PdGe₂ (Cmce, No. 64), uniaxial strain ε = +4.5% along [001]; DFT-PBEsol; mean atomic volume 17.3 A^3/atom
Pb₂Zn₄SSe₅ (Cm, No. 8); PET-MAD-S 1.6 (machine-learned potential) (remark: without LO-TO splitting); highest-frequency Γ mode without LO–TO splitting 305 cm⁻¹
BaRhO3 (P63/mmc); LDA+SOC; D(E) averaged from about 0.2 eV below to about 0.2 eV above EF 0.506 states/eV per atom
C8H6N2S6 (P21/c), at 1 GPa; rVV10; computed E_gap 0.33 eV
ZrAlGe (Cmcm); vdW-DF-cx (remark: doubtful: it includes the strain energy of another functional's geometry); heat of formation -0.59 eV per atom
Al₃B₄N₅As₂ (Imm2, No. 44); PET-OMAD-S (machine-learned potential); lowest Γ-point phonon frequency excluding acoustic modes (imaginary reported as negative) 93.84 cm⁻¹
InAl₃BN₅ (Cm, No. 8); r²SCANh; computed min. direct gap 3.432 eV
Mn₂CAs₂O₂ (C2/m, No. 12); rev-vdW-DF2; magnetic moment 0.00 μB/atom
C₂N₂S₂Se (Pnma, No. 62), at p = 1 GPa; r²SCAN+D3(BJ); conduction-band effective mass 0.74 m_0
Fe₅PtPdNi (Amm2, No. 38), +1% (001) biaxial strain, out-of-plane dimension fixed; MACE-MPA-0 (machine-learned potential); energy relative to the unstrained structure 2.711 meV atom⁻¹; average in-plane stress (σxx + σyy)/2 (tensile > 0) 3.292 GPa
C₄H₂N₂O₄ (P2₁/c, No. 14); r²SCAN+D3(BJ); lowest Γ-point phonon frequency excluding acoustic modes (imaginary reported as negative) 87.83 cm⁻¹
Ce2ZrO6 (P-3m1); optB86b-vdW; harmonic average of the effective mass of holes over crystal directions 2.147 m_0